Computed values

Formula  Space group  Case  Method  Remark  Result
4H-SiC  #186  complex formed by Si-site Sc and C-site O (ScSi–OC), on the hexagonal site of C and the quasi-cubic site of Si, net spin 0 μB at charge +1 and 1 μB at charge 0  HSE06 + one-dimensional multiphonon theory  the carrier changes its orbital on the way; from an extrapolated curve; near or past the s-wave limit, so it only shows fast capture; such values missed their lab check badly, and real capture can be far faster  direct NMP electron capture cross section, 300 K, charge state +1 1.1e-13 cm²; direct NMP electron capture cross section, 150 K, charge state +1 2.1e-13 cm²; direct NMP electron capture cross section, 450 K, charge state +1 7.2e-14 cm²; direct multiphonon electron capture coefficient at 300 K for the defect in charge state +1 2.1e-06 cm³/s; apparent activation energy for thermally activated electron capture, from σn(T) near 300 K, capture at charge +1 -0.03 eV
α-Al2O3  -  complex formed by an O monovacancy and Al-site Ge (VO–GeAl), net spin 0 μB at charge -1 and 1 μB at charge -2  DD-r2SCAN + one-dimensional multiphonon theory with HSE06 coupling  a lower electronic state was found; one vibration describes it poorly; from an extrapolated curve; such values missed their lab check badly, and real capture can be far faster  direct NMP electron capture cross section, 300 K, charge state -1 3.4e-18 cm²